Simulation summary

| Formula | Symmetry | Functional | Energy of mixing from MnNiAl2 and CoNiAl2 in the P4/mmm structure [meV/atom] |
|---|---|---|---|
| tetragonal MnCoNi2Al4 intermetallic | P4/mmm | MACE-MPA-0 (machine-learned potential) | 22.75 |